When TaHfB4 (space group P6/mmm) is calculated with DFT (PBEsol), the density of states within about 0.2 eV of the Fermi level is 0.208 states/eV per atom.

When a Sb-for-S substitution (SbS) in chalcopyrite copper thiogallate (1/16 substitution) is calculated with AM05 (remark: doubtful), the net spin moment of the cell is 0.066 μB and the largest spin moment on one atom is 0.023 μB.

When the (100) surface of Ba2CuGe2O7 (space group P-421m) (12.7 Å film) is calculated with DFT (PBEsol), the largest spin moment on one atom is 0.533 μB.

We ran r2SCAN meta-GGA on a Sb-for-Zr substitution (SbZr) (site 2 of 2) in Zr3Mg2O8 (space group C2/m) (1/6 substitution) (remark: doubtful) and found that its net spin moment of the cell is 0.500 μB and its largest spin moment on one atom is 0.096 μB.

When ordered Mg0.5Zn0.5O(100) (space group P4/nmm) (9.0 Å slab) is calculated with SevenNet-0 (machine-learned potential), the surface energy is 1.79 J/m2.

When a neutral Ti vacancy in Ti3Co2Al3 (space group P-62m) (24-atom cell) is calculated with DFT-LDA, the density of states within about 0.4 eV of the Fermi level is 0.733 states/eV per atom.

We ran r2SCAN meta-GGA on Al3PdCa2(10-10) (space group P63/mmc) (9.7 Å slab) and found that its surface energy is 0.90 J/m2.

When RbCl2 (space group I4/mmm) is calculated with HSE06 hybrid DFT, the lattice constant a is 4.628 Å, the lattice constant c is 21.68 Å, the density is 2.237 g/cm³, the mean distance to the nearest neighbour is 2.744 Å and the mean distance from Cl to its nearest neighbour is 2.472 Å.

We ran r2SCAN meta-GGA on VTi2S3 (space group P6322) and found that its density of states within about 0.4 eV of the Fermi level is 0.677 states/eV per atom and its energy of mixing from TiS and VS in the P63/mmc structure is 1.788 meV/atom.

When SnPb3Se4(100) (space group I4/mmm) (15.2 Å slab) is calculated with r2SCAN meta-GGA (remark: doubtful), the surface energy is 0.18 J/m2.

We ran HSE06 hybrid DFT on a Lu-for-Sr substitution (LuSr) in SrLiP (space group P-6m2) (1/8 substitution) (remark: doubtful: it includes the strain energy of another functional's geometry) and found that its substitution energy is 0.52 eV.

We ran HSEsol on Cu2Te (dicopper telluride) (space group C2/m) and found that its density of states within about 0.4 eV of the Fermi level is 0.161 states/eV per atom.

We ran PBEsol+D3(BJ) on ordered SrTe0.75S0.25 (space group Pm-3m) and found that its hole mass (harmonic mean over directions) is 0.333 m_e, its shear modulus (Hill average) is 25.92 GPa, its Young's modulus (Hill average) is 64.66 GPa, its highest zone-centre vibration of the computed cell is 162.2 cm⁻¹, its energy of mixing from SrTe and SrS in the Fm-3m structure is 71.30 meV/atom and its Poisson's ratio (Hill average) is 0.247.

We ran MS1 on the (10-10) surface of CaPtAl (space group P-62m) (11.8 Å film) (remark: doubtful) and found that its density of states within about 0.2 eV of the Fermi level is 0.486 states/eV per atom.

We ran HISS on a neutral Te vacancy (VTe) (4-fold site) in AgRhTe4 (space group P2/m) (24-atom supercell) and found that its density of states within about 0.4 eV of the Fermi level is 0.246 states/eV per atom.

When Au3Pd4Ti4 (space group I4/mmm) is calculated with DFT (PBEsol) (remark: without LO-TO splitting), the top optical phonon is 266 cm-1.

When VWO4 (space group Pmn21) is calculated with HSE06 hybrid DFT (remark: doubtful: it includes the strain energy of another functional's geometry), the energy of formation is -2.26 eV/atom.

We ran PBEsol+SOC on UCrO4 (space group P21/c) and found that its net moment is 0.61 μB/atom.

We ran DFT (PBEsol) on a (0001) film of Fe2Co2Ge (about 12 Å thick (on the ordered crystal's own axes), with Ni for the outermost Fe) and found that its mean distance to the nearest neighbour is 2.367 Å, its height between the outermost atoms is 11.20 Å and its distance from a replaced site to the nearest atom of the rest of the film is 2.359 Å.

We ran r2SCAN meta-GGA on BaLa2Zn3 (space group P4/mmm) and found that its density of states within about 0.2 eV of the Fermi level is 0.783 states/eV per atom.

We ran PET-OMat-S (machine-learned potential) on a neutral N interstitial defect (N_i) in Pd5Pt (space group C2/m) (36-site supercell, μ_Pt at the Pt-rich limit) and found that its defect formation energy is 1.28 eV.

We ran mBEEF on a Sn-for-In substitution (SnIn) (site 2 of 2) in Al3GaIn2As6 (space group P3m1) (1/8 substitution) (remark: doubtful: it includes the strain energy of another functional's geometry) and found that its substitution energy is 1.25 eV.

When Cu8Pt2Rh(001) (space group C2/m) (11.1 Å slab) is calculated with HSE06 hybrid DFT, the work function is 4.54 eV.

When a Ge-for-Al substitution (GeAl) (site 3 of 3) in Al3Au8 (space group R-3c) (1/12 substitution) is calculated with r2SCAN meta-GGA, the density of states within about 0.4 eV of the Fermi level is 0.204 states/eV per atom.

When a sheet of WSTe (space group Imm2) (1 layer) is calculated with rVV10, the ionization energy is 5.08 eV.

We ran DD-RSH-CAM on a neutral S vacancy (VS) (site 2 of 6) in Cd2MgS3 (space group Cm) (36-atom supercell) and found that its calculated widest gap near the Fermi level is 3.437 eV and its calculated gap between filled and empty levels is 3.437 eV.

We ran EAM (force field) on Mo6Ta (space group I4/mmm) (remark: without LO-TO splitting) and found that its top optical phonon is 241 cm-1.

We ran DFT (PBEsol) on Mo8SrC9 (space group R3m) (far configuration) (remark: doubtful: the cell, or its vacuum, may be too small for this result) and found that its interaction energy of the pair (negative for attraction) is -0.708 eV.

We ran HISS on a neutral H interstitial defect (H_i) in PdPt2RuLa6 (space group R3) (30-atom supercell) and found that its density of states within about 0.4 eV of the Fermi level is 0.625 states/eV per atom.

When a neutral H vacancy (VH) in IrMgNaH6 (space group F-43m) (36-atom simulation cell, with respect to the elemental phases) is calculated with HSE06 hybrid DFT (remark: doubtful: it includes the strain energy of another functional's geometry), the defect formation energy is 1.54 eV.

We ran r2SCAN meta-GGA on Co4Ir3(11-20) (space group R-3m) (3.9 Å slab) and found that its density of states within about 0.2 eV of the Fermi level is 0.983 states/eV per atom, its spin polarisation near the Fermi level is -40.58 % and its largest spin moment on one atom is 2.182 μB.

When a neutral Rh vacancy (VRh) (site 3 of 4) in PtRh9Ru2 (space group P4/mmm) (48-atom supercell) is calculated with r2SCAN meta-GGA, the mean outward shift of the defect site's first shell of neighbours is -0.036 Å and the largest shift of a host atom is 0.062 Å.